At the r2SCAN level, Ti4Re2OsPd (space group P4/mmm) shows a shear modulus of 105 GPa and an elastic modulus of 273 GPa.
According to the study of adsorption in HSE06+D4 (starting from r2SCAN's structures), the Ba4Pd2ZrO8(001) surface (space group Immm) (slab: large) has an E_ads of CO (HSE06+D4) of -0.87 eV.
At the r2SCAN+rVV10 level, the Pb2WMoO8(101) surface (space group I-4) shows a surface energy per unit area of 0.49 J/m2.
At the HSE06 level, GaGeS (space group R-3m) shows a computed lowest direct bandgap of 0.69 eV and a computed SOC-corrected band gap of 0.58 eV.
According to r2SCAN, a neutral S-site vacancy (VS) in Rb12BaY13SbS25 (space group R3) (S-rich chemical potentials) has a formation enthalpy of 5.17 eV.
According to r2SCAN, Cd2SiO4 (space group Pnma) has a shear modulus of 43 GPa and an elastic modulus of 115 GPa.
At the r2SCAN level, the ThOs2P2(110) surface (space group P4/nmm) shows a surface energy per unit area of 1.71 J/m2.
At the r2SCAN level, the MgPtSi(100) surface (space group Pnma) (terminated at a different atomic plane) shows a work function Φ of 3.42 eV.